First-principles data

CCr (Fm-3m, no. 225), (110) plane strained biaxially by -0.8% by LDA (remark: doubtful) => energy relative to the unstrained cell 2.101 meV/atom, mean in-plane stress, positive in tension -5.119 GPa
CdZn4S3Te2 (R3m), -1.5% biaxial strain in the (11-20) plane by Stillinger-Weber (force field) => energy relative to the unstrained cell 5.031 meV/atom, mean in-plane stress, positive in tension -2.239 GPa
Cd3Mg2SeTe4 (R3m, no. 160), (10-10) plane strained biaxially by +1.6% by PET-MAD-S 1.6 (machine-learned potential) => energy relative to the unstrained cell 3.150 meV/atom, mean in-plane stress, positive in tension 0.927 GPa
BiBr6CsNa2 (R3, no. 146), (0001) plane strained biaxially by -2.4% by r2SCAN => energy relative to the unstrained cell 3.554 meV/atom, mean in-plane stress, positive in tension -0.698 GPa
BaSr3SbBr5 (Imm2), -2.4% biaxial strain in the (010) plane, other dimensions held by PBEsol => energy relative to the unstrained cell 8.681 meV/atom, mean in-plane stress, positive in tension -1.700 GPa
AlSbTeZn (R3m, no. 160), uniaxial strain ∥ [1-100]: +2%, transverse dimensions constant by r2SCAN => energy relative to the unstrained cell 3.368 meV/atom, uniaxial stress, positive in tension 1.828 GPa
ordered Cd0.25Zn0.75Se (P-4m2, no. 115), (110) plane strained biaxially by +0.75% by PBEsol => energy relative to the unstrained cell 0.563 meV/atom, mean in-plane stress, positive in tension 0.504 GPa
ordered Sr0.5Ca0.5O (I4_1/amd, no. 141), uniaxial strain ∥ [110]: +3%, transverse dimensions constant by PBEsol => energy relative to the unstrained cell 7.559 meV/atom, uniaxial stress, positive in tension 5.162 GPa
Ba4P2O (Cmce), +0.5% biaxial strain in the (001) plane by PBEsol => energy relative to the unstrained cell 0.270 meV/atom, mean in-plane stress, positive in tension 0.284 GPa
CaLi2Na2P2 (R-3m, no. 166), -0.8% axial strain in the [1-100] direction by PET-OMAD-S+D3(BJ) (machine-learned potential) => energy relative to the unstrained cell 0.325 meV/atom, uniaxial stress, positive in tension -0.733 GPa
Mo2Se2Te4W (P3m1, no. 156), (0001) plane strained biaxially by -2% by rVV10 => energy relative to the unstrained cell 10.16 meV/atom, mean in-plane stress, positive in tension -3.313 GPa
stannite CdCu2GeSe4, -0.8% axial strain in the [100] direction by r2SCAN+D3(BJ)-ATM => energy relative to the unstrained cell 0.191 meV/atom, uniaxial stress, positive in tension -0.333 GPa
SC16 AsGa, under biaxial strain of +2.25% in the (111) plane, other dimensions fixed by PBEsol => energy relative to the unstrained cell 10.07 meV/atom, mean in-plane stress, positive in tension 3.294 GPa
ZnHfN2 (P3m1), +4.5% uniaxial strain along [0001] by PET-MAD-S 1.6 (machine-learned potential) => energy relative to the unstrained cell 25.70 meV/atom, uniaxial stress, positive in tension 15.33 GPa
BiI6InRb2 (R-3, no. 148), (11-20) plane strained biaxially by -1.2% by r2SCAN => energy relative to the unstrained cell 0.654 meV/atom, mean in-plane stress, positive in tension -0.185 GPa
O6PbSnTi2 (Amm2, no. 38), (001) plane strained biaxially by +1.2% by LDA (remark: doubtful: it relaxed to a cell whose proportions differ from the given one's by over 8%) => energy relative to the unstrained cell 1.567 meV/atom, mean in-plane stress, positive in tension 1.844 GPa
BiGeTe3 (R-3, no. 148), +1.5% axial strain in the [1-100] direction by r2SCAN+D3(BJ) => energy relative to the unstrained cell 1.057 meV/atom, uniaxial stress, positive in tension 0.653 GPa
Cu4S4Zr (I-42m, no. 121), (110) plane strained biaxially by -0.8% by PBEsol => energy relative to the unstrained cell 1.145 meV/atom, mean in-plane stress, positive in tension -1.307 GPa
ordered MgS0.2Se0.8 (I4/mmm, no. 139), (001) plane strained biaxially by -1.5% by r2SCAN => energy relative to the unstrained cell 4.273 meV/atom, mean in-plane stress, positive in tension -2.378 GPa
Cd5STe4 (R3m), +1.6% uniaxial strain along [1-100], other dimensions held by r2SCAN => energy relative to the unstrained cell 1.702 meV/atom, uniaxial stress, positive in tension 1.019 GPa
F3HLi4 (Pm-3m, no. 221), applied [110]–[001] shear of +1.5% by PET-MAD-S 1.6 (machine-learned potential) => energy relative to the unstrained cell 0.320 meV/atom, shear stress 0.882 GPa
BaO8PdV2 (P-3, no. 147), under biaxial strain of +2% in the (11-20) plane, other dimensions fixed by SevenNet-l3i5 (machine-learned potential) => energy relative to the unstrained cell 3.059 meV/atom, mean in-plane stress, positive in tension 1.522 GPa
Pd2Ta (Cmcm, no. 63), (001) plane strained biaxially by +0.8% by r2SCAN-L (remark: doubtful) => energy relative to the unstrained cell 2.497 meV/atom, mean in-plane stress, positive in tension 3.115 GPa
CdO5SiSn (C2/c, no. 15), uniaxial strain ∥ [001]: -2.4%, transverse dimensions constant by MACE-MPA-0+D3(BJ) (machine-learned potential) => energy relative to the unstrained cell 4.627 meV/atom, uniaxial stress, positive in tension -5.116 GPa
Ag3C6LiNa2 (R32, no. 155), +2.25% axial strain in the [11-20] direction by PBEsol => energy relative to the unstrained cell 0.367 meV/atom, uniaxial stress, positive in tension 0.282 GPa
CsF5K2Rb2 (C2/m, no. 12), -2% axial strain in the [001] direction by PET-OMat-S (machine-learned potential) => energy relative to the unstrained cell 0.872 meV/atom, uniaxial stress, positive in tension -0.577 GPa
ordered Mg0.75Zn0.25O (Pm-3m, no. 221), -1.5% axial strain in the [111] direction by rigid-ion Morse (force field) => energy relative to the unstrained cell 1.784 meV/atom, uniaxial stress, positive in tension -4.012 GPa
3R-MoS2, uniaxial strain ∥ [11-20]: +3%, transverse dimensions constant by SevenNet-0+D3(BJ) (machine-learned potential) => energy relative to the unstrained cell 9.098 meV/atom, uniaxial stress, positive in tension 5.433 GPa
Rh (P6_3/mmc, no. 194), (0001) plane strained biaxially by -1% by PET-OMat-S (machine-learned potential) => energy relative to the unstrained cell 4.416 meV/atom, mean in-plane stress, positive in tension -5.177 GPa
tetragonal BaO2 (I4/mmm), +4.5% shear strain between [001] and [110] by MACE-MPA-0 (machine-learned potential) => energy relative to the unstrained cell 3.531 meV/atom, shear stress 1.443 GPa
Pd2Ta3 (I4/mmm, no. 139), (001) plane strained biaxially by -1% by SevenNet-0 (machine-learned potential) => energy relative to the unstrained cell 1.287 meV/atom, mean in-plane stress, positive in tension -1.201 GPa
NiAs-type AlAs, +2% axial strain in the [0001] direction by AM05 (remark: doubtful) => energy relative to the unstrained cell 1.828 meV/atom